First-principles data

transition-state theory on optB88-vdW//r²SCAN+rVV10 gives the reaction O-[C5H13O2Si]* + Ru(EtCp)(dmpd) → O-Ru(EtCp)* + [C5H13O2Si]dmpd (Ru(EtCp)(dmpd) = (2,4-dimethylpentadienyl)(ethylcyclopentadienyl)ruthenium) at a full inhibitor layer of trimethoxy(propyl)silane (bound by Si(nPr)(OMe)3 + H* → SiC5H13O2* + CH4O; 2.8 per nm²) on OH-terminated amorphous SiO$_{2}$ (4.1 OH nm⁻²) (1.45 nm² surface unit cell, gas-phase pressure of 10 Pa) (remark: not checked against measurements; a structure isn't fully relaxed; from a constrained structure, not a true saddle; one patch of a glass that a learned potential made; the slab has a lower form; with estimated vibrations) a log k (base 10, k in s⁻¹) for the surface reaction from the adsorbed state at 250 °C of -38.8. transition-state theory on optB88-vdW//r²SCAN+rVV10 gives the reaction Ru(tmm)(CO)3 → Ru(tmm)(CO)2* + CO* (Ru(tmm)(CO)3 = tricarbonyl(trimethylenemethane)ruthenium) at a full inhibitor layer of methanethiol (bound by MeSH → CH3S* + ½ H2; 6.3 per nm²), less one molecule per cell, on bare ruthenium(0001) (1.57 nm² surface unit cell, gas-phase pressure of 10 Pa) (remark: not checked against measurements; from a constrained structure, not a true saddle; the inhibitors move aside, over an unknown barrier; the top may be a constrained point on the way into the layer; with estimated vibrations) a log k (base 10, k in s⁻¹) for the surface reaction from the adsorbed state at 250 °C of -2.4. transition-state theory on rev-vdW-DF2//r²SCAN+rVV10 predicts that the reaction Ru(EtCp)2 → Ru(EtCp)* + EtCp* (Ru(EtCp)2 = bis(ethylcyclopentadienyl)ruthenium) at a full inhibitor layer of 1,3-dimethylimidazol-2-ylidene (bound by IMe → C5H7N2* + ½ H2; 3.4 per nm²) on bare copper(111) (1.48 nm² surface unit cell, gas-phase pressure of 10 Pa) (remark: not checked against measurements; a surface atom is drawn up, over an unknown barrier; from a constrained structure, not a true saddle; with estimated vibrations) has a log k (base 10, k in s⁻¹) for the surface reaction from the adsorbed state at 250 °C of -23.0. transition-state theory on HSE06-D3(BJ)//r²SCAN+rVV10 predicts that the reaction Ru(cymene)(chd) → Ru(cymene)* + chd (Ru(cymene)(chd) = (1,3-cyclohexadiene)(p-cymene)ruthenium) on β-Si$_{3}$N$_{4}$(0001) slab carrying 6.0 OH and 6.0 NH surface groups per nm² (1.50 nm² surface unit cell, gas-phase pressure of 10 Pa) (remark: r2SCAN+rVV10 missed its lab check on sticking probabilities; a lower path may exist; from a constrained structure, not a true saddle; the slab has a lower form; with estimated vibrations) has a log k (base 10, k in s⁻¹) for the surface reaction from the adsorbed state at 250 °C of -17.6. transition-state theory on HSE06-D3(BJ)//r²SCAN+rVV10 predicts that the reaction O-H* + MoOF4 → O-MoOF3* + HF at a full inhibitor layer of aniline (bound by aniline + OH* → C6H6N* + H2O; 4.5 per nm²), less one molecule per cell, on amorphous Al2O3 with 7.2 OH per nm² (1.11 nm² cell, gas at 10 Pa) (remark: not checked against measurements; a higher saddle may lie on the way; its electronic state is in doubt; one patch of a glass that a learned potential made; the slab has a lower form; with estimated vibrations) has a log k (base 10, k in s⁻¹) for the surface reaction from the adsorbed state at 400 °C of 1.0. transition-state theory on rev-vdW-DF2//r²SCAN+rVV10 gives the reaction O-[C5H13O2Si]* + Hf(NEtMe)4 → O-Hf(NEtMe)3* + [C5H13O2Si]NEtMe* (Hf(NEtMe)4 = tetrakis(ethylmethylamido)hafnium) at a full inhibitor layer of trimethoxy(propyl)silane (bound by Si(nPr)(OMe)3 + H* → SiC5H13O2* + CH4O; 2.5 per nm²), less one molecule per cell, on amorphous HfO2 with 6.7 OH per nm² (1.19 nm² cell, gas at 10 Pa) (remark: not checked against measurements; an unconfirmed saddle; crowded by its periodic images; one patch of a glass that a learned potential made; with estimated vibrations) a log k (base 10, k in s⁻¹) for the surface reaction from the adsorbed state at 250 °C of -8.3. transition-state theory on ωB97M-V//r²SCAN+rVV10 gives the reaction Si-H* + Hf(MeCp)2Me(OMe) → Si-Hf(MeCp)2Me* + MeOH (Hf(MeCp)2Me(OMe) = methoxo(methyl)bis(methylcyclopentadienyl)hafnium) on H-passivated Si(100)-2×1 with each dimer atom bonded to one H (1.18 nm² surface unit cell, gas-phase pressure of 10 Pa) (remark: r2SCAN+rVV10 missed its lab check on sticking probabilities; a lower path may exist; the saddle may be that of another motion; with estimated vibrations) a log k (base 10, k in s⁻¹) for the surface reaction from the adsorbed state at 250 °C of -3.5. transition-state theory on rev-vdW-DF2//r²SCAN+rVV10 predicts that the reaction O-[C3H9Si]* + HfCl4 → O-HfCl3* + [C3H9Si]Cl at a full inhibitor layer of (dimethylamino)trimethylsilane (bound by SiMe3(NMe2) + H* → SiC3H9* + C2H7N; 3.4 per nm²), less one molecule per cell, on amorphous InGaZnO4 with 6.9 OH per nm² (1.16 nm² cell, gas at 10 Pa) (remark: not checked against measurements; one patch of a glass that a learned potential made; the slab has a lower form; with estimated vibrations) has a log k (base 10, k in s⁻¹) for the surface reaction from the adsorbed state at 250 °C of 0.4. transition-state theory on rev-vdW-DF2//r²SCAN+rVV10 predicts that the reaction Hf(NMe2)4 → C8H23HfN4* + H* (by C-H scission; Hf(NMe2)4 = tetrakis(dimethylamido)hafnium) at a full inhibitor layer of bis(dimethylamino)dimethylsilane (bound by SiMe2(NMe2)2 → SiC6H17N2* + ½ H2; 0.7 per nm²) on bare cobalt(0001) (1.47 nm² surface unit cell, gas-phase pressure of 10 Pa) (remark: not checked against measurements; with estimated vibrations) has a log k (base 10, k in s⁻¹) for the surface reaction from the adsorbed state at 250 °C of -0.3. transition-state theory on rev-vdW-DF2//r²SCAN+rVV10 gives the reaction [C2H5O]* + Ru(EtCp)2 → EtCp* + [C2H5O]Ru(EtCp) (Ru(EtCp)2 = bis(ethylcyclopentadienyl)ruthenium) at a full inhibitor layer of ethanol (bound by EtOH + OH* → C2H5O* + H2O; 5.6 per nm²), less one molecule per cell, on Cu native-oxide surrogate, Cu$_{2}$O(100) with 5.6 bridging OH per square nanometer (1.43 nm² surface unit cell, gas-phase pressure of 10 Pa) (remark: not checked against measurements; from a constrained structure, not a true saddle; with estimated vibrations) a log k (base 10, k in s⁻¹) for the surface reaction from the adsorbed state at 250 °C of -31.8. transition-state theory on rev-vdW-DF2//r²SCAN+rVV10 gives the reaction Ge-H* + SiH2Cl2 → Ge-SiH2Cl* + HCl on (2×1)-reconstructed Si$_{0.5}$Ge$_{0.5}$(100) with each dimer atom capped by one H (1.22 nm² surface unit cell, gas-phase pressure of 10 Pa) (remark: this method missed its lab check on sticking probabilities; one random arrangement of the alloy; with estimated vibrations) a log k (base 10, k in s⁻¹) for the surface reaction from the adsorbed state at 250 °C of -2.3. transition-state theory on optB88-vdW//r²SCAN+rVV10 gives the reaction HfCp(OMe)3 → Hf(C5H5)(OMe)2* + OMe* (HfCp(OMe)3 = (cyclopentadienyl)trimethoxohafnium) on OH-terminated amorphous TiO$_{2}$ (4.1 OH nm⁻²) (1.46 nm² surface unit cell, gas-phase pressure of 10 Pa) (remark: r2SCAN+rVV10 missed its lab check on sticking probabilities; one patch of a glass that a learned potential made; the saddle may be that of another motion; with estimated vibrations) a log k (base 10, k in s⁻¹) for the surface reaction from the adsorbed state at 250 °C of 8.2. transition-state theory on optB88-vdW//r²SCAN+rVV10 predicts that the reaction HfCpCl3 → C5H4Cl3Hf* + H* (by C-H scission; HfCpCl3 = trichloro(cyclopentadienyl)hafnium) at a full inhibitor layer of acetic acid (bound by AcOH → C2H3O2* + ½ H2; 7.4 per nm²), less one molecule per cell, on bare tungsten(110) (1.48 nm² surface unit cell, gas-phase pressure of 10 Pa) (remark: not checked against measurements; from a constrained structure, not a true saddle; with estimated vibrations) has a log k (base 10, k in s⁻¹) for the surface reaction from the adsorbed state at 250 °C of -25.2. transition-state theory on HSE06-D3(BJ)//r²SCAN+rVV10 predicts that the reaction [C5H7O2]* + Ru(tmm)(CO)3 → [C5H7O2]Ru(tmm)(CO)2* + CO (Ru(tmm)(CO)3 = tricarbonyl(trimethylenemethane)ruthenium) at a full inhibitor layer of acetylacetone (enol) (bound by Hacac + OH* → C5H7O2* + H2O; 3.0 per nm²) on hydroxylated m-ZrO$_{2}$($\bar{1}$11) surface (4.5 bridging OH/nm²) (1.33 nm² surface unit cell, gas-phase pressure of 10 Pa) (remark: not checked against measurements; from a constrained structure, not a true saddle; with estimated vibrations) has a log k (base 10, k in s⁻¹) for the surface reaction from the adsorbed state at 250 °C of -36.2. transition-state theory on rev-vdW-DF2//r²SCAN+rVV10 gives the reaction [C4H7O]* + Mo(NtBu)2(NMe2)2 → NMe2* + [C4H7O]Mo(NtBu)2(NMe2)* (Mo(NtBu)2(NMe2)2 = bis(tert-butylimido)bis(dimethylamido)molybdenum) at a full inhibitor layer of butanal (bound by butanal → C4H7O* + ½ H2; 5.6 per nm²) on clean TiN(100) surface (1.78 nm² surface unit cell, gas-phase pressure of 10 Pa) (remark: not checked against measurements; from a constrained structure, not a true saddle; its electronic state is in doubt; with estimated vibrations) a log k (base 10, k in s⁻¹) for the surface reaction from the adsorbed state at 250 °C of -51.1. transition-state theory on rev-vdW-DF2//r²SCAN+rVV10 predicts that the reaction Hf(NMe2)4 → Hf(NMe2)3* + NMe2* (Hf(NMe2)4 = tetrakis(dimethylamido)hafnium) at a full inhibitor layer of 3-hexyne (bound by hexyne → C6H9* + H*; 2.6 per nm²) on bare (001) face of TiSi$_{2}$ in the C54 structure (Strukturbericht notation) (1.57 nm² surface unit cell, gas-phase pressure of 10 Pa) (remark: not checked against measurements; the slab has a lower form; with estimated vibrations) has a log k (base 10, k in s⁻¹) for the surface reaction from the adsorbed state at 250 °C of -16.2. transition-state theory on rev-vdW-DF2//r²SCAN+rVV10 predicts that the reaction MoO2Cl2 → MoO2Cl* + Cl* at a full inhibitor layer of butanoic acid (bound by nPrCOOH → C4H7O* + O* + ½ H2; 3.9 per nm²) on bare molybdenum(110) (1.54 nm² surface unit cell, gas-phase pressure of 10 Pa) (remark: not checked against measurements; a lower path may exist; from a constrained structure, not a true saddle; the inhibitors move aside, over an unknown barrier; the top may be a constrained point on the way into the layer; with estimated vibrations) has a log k (base 10, k in s⁻¹) for the surface reaction from the adsorbed state at 400 °C of 8.5.